Crystal & System & Functional & Remark & Result \\
\hline
SiH3(OH)/hydroxylated α-Al2O3(0001), bridging OH density 15.3 nm⁻² & coverage 0.73 × 10¹⁴ cm⁻², molecular state & rev-vdW-DF2//r2SCAN+rVV10 & not checked against measurements & adsorption energy (negative if bound) -0.79 eV \\
SiCl4/α-quartz SiO2(0001) (bare, Si–O–Si-terminated) & coverage 0.70 × 10¹⁴ cm⁻², molecular state & HSE06-D3//r2SCAN+rVV10 & not checked against measurements & adsorption energy (negative if bound) -0.46 eV \\
1,2,4-triazole adsorbed on Ru(0001), with a quarter layer of O in hcp hollows (2×2) & coverage 0.99 per nm², intact & r2SCAN+rVV10 & not checked against measurements & adsorption energy (negative if bound) -1.80 eV \\
BCl3 adsorbed on Mo(321) precovered with 23.4 B per nm² & 1.11 nm² cell & r2SCAN+rVV10//rev-vdW-DF2 & the same calculation in rev-vdW-DF2 missed its lab check on clean surfaces; the surface itself rearranges; the layer rearranges into a lower form than its reference; an adsorbed state may be short-lived; the layer has a lower arrangement that the search missed & adsorption energy (negative if bound) -1.01 eV; change in adsorption energy from the clean surface (positive if weaker) 1.65 eV \\
hexafluoroacetylacetone (enol) adsorbed on Ge(100)-(2×1), with one Cl on each dimer atom & coverage 0.78 per nm², intact & r2SCAN+rVV10 & not checked against measurements & adsorption energy (negative if bound) -0.42 eV \\
HfCl4 adsorbed on Si(100)-(2×1), with one NH2 and one H on each dimer, and every NH2 on the same side of the row & coverage 0.85 per nm², intact & RPA@PBEsol//r2SCAN+rVV10 & not checked against measurements & adsorption energy (negative if bound) -1.78 eV \\
dicobalt hexacarbonyl tert-butylacetylene adsorbed on Ir(111), with a quarter layer of O in fcc hollows (2×2) & coverage 0.98 × 10¹⁴ cm⁻², molecular state & r2SCAN+rVV10 & not checked against measurements; at best metastable, as a reacted form is lower in r2SCAN+rVV10 & adsorption energy (negative if bound) -1.56 eV \\
Zr(NMe2)4 adsorbed on hydroxylated monoclinic HfO2(-111), with 2.3 terminal OH and 2.3 bridging OH per nm² & coverage 0.76 × 10¹⁴ cm⁻², molecular state & r2SCAN+rVV10 in VASP & not checked against measurements; at best metastable, as a reacted form is lower in r2SCAN+rVV10 & adsorption energy (negative if bound) -3.25 eV \\